Calculated properties

We ran r²SCAN on HSE06 geometries on substitutional gold adjacent to carbon in an interstitial position in diamond cubic elemental silicon in Fd-3m (charge 0, spin 3/2, about Cs symmetry, nucleus: Au with 5 Si at 2.48 to 2.64 Å, part of the defect, 3.57 Å from the atom with the most spin) (remark: transition-metal guests' couplings missed their lab check; a state with opposed spins is lower; the ground state is unsure; the orbital term is left out, and may be large) and found that its isotropic HFCC of gold-197 is -14.3 MHz and its axial hyperfine constant b of the ¹⁹⁷Au nucleus (where A∥ = a + 2b) is -5.43 MHz.